Computed values

* BaSrH$_3$Br in C2/m: optB88-vdW (remark: doubtful: it includes the strain energy of another functional's geometry) ΔE$_f$ -1.2 eV per atom
* Sr2CuSi in Amm2: rev-vdW-DF2 ΔE$_f$ -0.3 eV per atom
* AgZn$_2$AlSe$_3$S in Cm: r2SCAN ΔE$_f$ -0.8 eV per atom
* ZrTa$_2$AlC$_2$ in P6$_3$/mmc: PET-OMAD-S (machine-learned potential) ΔE$_f$ -0.7 eV per atom